DFT results

compound & space group & theory & remark & lowest zone-center optical phonon frequency (negative if imaginary) [cm^-1] \\
\hline
Zr2AuAl & I4/mmm & PBEsol & - & 93.96 \\
Y₄Au₃Sb & I4/mmm & r²SCAN & - & 17.30 \\
wurtzite indium monoantimonide & P6₃mc & LDA & - & 29.30 \\
carbon ditelluride (CTe₂) & Cmce & LDA & doubtful: it relaxed to a cell whose proportions differ from the given one's by over 8% & 46.89 \\